First-principles data

We ran LDA on UIr2 (Fd-3m) (remark: doubtful: it includes the strain energy of another functional's geometry) and found that its formation energy is -0.43 eV per atom. When tetragonal NpTe2 (#129) is calculated with mBEEF (remark: doubtful: it includes the strain energy of another functional's geometry), the formation energy is -0.49 eV per atom.